First-principles data

At the optB88-vdW//r2SCAN+rVV10 level, the reaction N-[C3H7Cl2Si]* + HfCp(NMe2)3 → N-Hf(C5H5)(NMe2)2* + [C3H7Cl2Si]NMe2 (HfCp(NMe2)3 = (cyclopentadienyl)tris(dimethylamido)hafnium) at a full inhibitor layer of trichloro(propyl)silane (bound by Si(nPr)Cl3 + H* → SiC3H7Cl2* + HCl; 2.6 per nm²) on amorphous Si3N4 film surface with NH2 and NH site densities of 4.3 and 4.3 nm⁻², respectively (lateral cell area: 1.16 nm²) (remark: not checked against measurements; from a constrained structure, not a true saddle; its edge-sharing tetrahedra may be unusually reactive; one patch of a glass that a learned potential made; the slab has a lower form) shows a ΔE_TS (vs. separated reactants) of 6.21 eV and an activation barrier from the adsorbed state of 7.29 eV.
According to ωB97M-V with measured sublimation enthalpies and rev-vdW-DF2's formation energy of the solid, the reaction 2 CoH(PF3)4(g) + 9 Al(CH3)3(g) + 7/2 H2(g) → Co2Al9(s) + 8 PF3(g) + 18 CH3(g) + 9 CH4(g) (remark: this method missed its lab check) has a ΔH(298 K) of reaction of 24.87 eV.
According to RPBE-D3//r2SCAN+rVV10, HfCl4/a-SiO2 (dried surface, strained exposed Si, 1.4 free OH nm⁻²) (adsorbed without dissociation, 0.69/nm²) (remark: the same calculation in r2SCAN+rVV10 missed its lab check; one small patch, and a learned potential made the glass; the surface is metastable, as it has a lower form; at best metastable, as a reacted form is lower in r2SCAN+rVV10) has an energy of adsorption, negative when adsorption is favorable of -0.95 eV.
At the r2SCAN-D4//PBE0-D3(BJ) level, the gas-phase reaction TaCl4(NEtMe) → TaCl4 + NEtMe (remark: not checked against measurements) shows an enthalpy of bond dissociation at 298 K of 295.0 kJ/mol.
According to r2SCAN meta-GGA, C diffusion along the coincidence interface of Rh(111) with Si-terminated 3C-SiC(111) (commensurate 4:3 interface supercell, rotated 30°, SiC strained 0.7%/0.7%) (remark: this method missed its lab check; an idealized interface) has an activation enthalpy of diffusion in the [-101] direction, including any defect formation enthalpy of 1.38 eV, an activation enthalpy of diffusion in the [1-21] direction, including any defect formation enthalpy of 1.38 eV, an activation energy in the easiest direction minus the bulk value of -0.23 eV and a segregation-corrected activation energy difference, Q_gb + E_seg − Q_bulk (easiest direction) of -0.63 eV.
According to HSE06 hybrid DFT, C15 Bi2Cs (structure optimized with r2SCAN) (remark: without dispersion, so weakly bound layers or chains may lie too far apart) has an areal ballistic conductance for transport normal to the (001) plane of 0.477 ×10¹⁵ S/m², an areal ballistic conductance for transport normal to the (110) plane of 0.485 ×10¹⁵ S/m² and an areal ballistic conductance for transport normal to the (111) plane of 0.434 ×10¹⁵ S/m².
At the RPBE level, the Σ17(410)[001] STGB in rocksalt TaC (remark: not checked against measurements) shows an ideal work of separation of 1.57 J/m2.
At the HSE06 on r2SCAN geometries level, a Ga atom (bonded to 4 O; 3.85 Å from the defect) at interstitial H (charge -1; as H on metal; nearest metals In at 1.8 Å, Ga at 1.9 Å, Ga at 3.2 Å, In at 3.3 Å and Ga at 3.7 Å) in amorphous InGaO_x (In/Ga = 1/2) (remark: such values missed their lab check; a learned potential made the glass; usually not the lowest form at this charge) shows a ⁷¹Ga NMR quadrupolar coupling parameter C_Q of -15.8 MHz.